| Compound | Symmetry | Case | Functional | Work function [eV] | measured |
|---|---|---|---|---|---|
| gold (Au) | - | (001)-oriented surface, 8.3 Å film | DFT (PBE) | 5.07 | work function = 5.47 eV (fcc, single crystal, (001) face) |
| IrAgTe4(010) surface | P21/c | 9.9 Å film | DFT-LDA | 4.71 | - |